Q: What does HSE06 give for vacancy–substitutional complex V_S–Mn_W in a freestanding 2H-WS2 sheet (remark: such sites, shapes and spins missed their lab check)?
A: The Mn–S bond length to the nearest neighbor (q = +1) is 2.28 Å, the Bader charge of the Mn atom in charge state +1 is 1.08 e, the Mn–S bond length to the nearest neighbor (q = 0) is 2.30 Å, the Bader charge of the Mn atom in charge state 0 is 1.04 e, the Mn–S bond length to the nearest neighbor (q = -1) is 2.30 Å and the Bader charge of the Mn atom in charge state -1 is 1.08 e.